Computed values

HSE06 on r2SCAN geometries gives an In atom (neighbours O at 2.12, 2.25, 2.26 and 2.38 Å; nearest metal Zn at 2.96 Å; 2.42 Å from the defect) with the most spin in its sphere at an O vacancy holding one H (charge 0; as H on metal; the missing O was bonded to 2 In and 2 Zn; nearest metals In at 2.1 Å, Zn at 2.4 Å, In at 2.4 Å, Zn at 2.6 Å and Ga at 4.1 Å) in low-density a-InGaZnO4 model with ρ = 5.24 g·cm⁻³ (remark: not checked against measurements; a learned potential made the glass; this method's Ga and In couplings were 30 to 70% too small in two measured radicals; the isotropic part lacks core polarization; this form is never the stable one in HSE06) an isotropic hyperfine constant A_iso of ¹¹⁵In of 5609 MHz, a smallest-magnitude principal value of the ¹¹⁵In hyperfine tensor of 5526 MHz, a ¹¹⁵In hyperfine coupling tensor principal component (intermediate in magnitude) of 5535 MHz and a largest-magnitude principal value of the ¹¹⁵In hyperfine tensor of 5765 MHz.